In2SSe2 in Cc was studied in DFT (PBEsol), where its electron band mass equals 0.13 mₑ. VRh in P2/m was studied in r2SCAN meta-GGA, where its smallest first-neighbour distance of vanadium equals 2.483 Å and its largest V–ligand distance in the first coordination shell equals 2.788 Å. Within r2SCAN+SOC, AgAl2S3I in Cm (remark: doubtful) is found to have a harmonic average of the effective mass of holes over crystal directions of 0.993 mₑ. AgTeF6 in Fm-3m (biaxially strained by +0.8% in the (111) plane) was studied in HSE06 hybrid DFT, where its lowest q = 0 optical phonon frequency ν_opt (minus sign if imaginary) equals 34.72 cm⁻¹. Within r2SCAN meta-GGA, CsCaSbBr6 in P312 is found to have a cell volume per atom of 42.6 Å3/atom. AuCu4In in F-43m was studied in r2SCAN meta-GGA, where its intrinsic resistivity at 300 K equals 9.9 μΩ·cm. NiN in F-43m was studied in r2SCAN+rVV10, where its density of states within about 0.2 eV of the Fermi energy equals 0.865 states/eV per atom and its mean carrier speed at the Fermi energy equals 5.121 10⁵ m/s. Within HSE06 hybrid DFT, InGaAl2Sb4 in Amm2 (remark: doubtful: it includes the strain energy of another functional's geometry) is found to have a formation energy from the elements of -0.25 eV atom⁻¹. LaMnSbO6 in P312 (biaxially strained by -1% in the (10-10) plane) was studied in r2SCAN meta-GGA, where its lowest q = 0 optical phonon frequency ν_opt (minus sign if imaginary) equals 122.8 cm⁻¹. SrCu3S3O in Pm was studied in MACE-MPA-0 (machine-learned potential), where its Debye temperature derived from elastic moduli equals 234.0 K. Within HSE03, Ti4Ta4SiGe3 in Amm2 (+2.4% biaxial strain in the (100) plane) is found to have a calculated energy band gap of 0.00 eV. TiPt2Se3Te3 in P3m1 was studied in rev-vdW-DF2, where its formation energy from the elements equals -0.51 eV atom⁻¹. Within SOGGA11, Ca3In2As4 in C2/m is found to have a cell volume per atom of 29.8 Å3/atom. Within PET-OMat-S (machine-learned potential), CuPt-ordered InAlP2 is found to have a cell volume per atom of 23.5 Å3/atom. Al2CO in P-4m2 was studied in r2SCAN meta-GGA, where its Debye temperature derived from elastic moduli equals 864.1 K. BaSrZn2SiAl in P3m1 was studied in r2SCAN meta-GGA, where its basal-plane resistivity due to electron-phonon scattering at room temperature equals 41.60 μΩ·cm, its c-axis electron-phonon resistivity at room temperature equals 681.1 μΩ·cm, its λ equals 0.685 and its mean free path of electrons at room temperature equals 4.706 nm.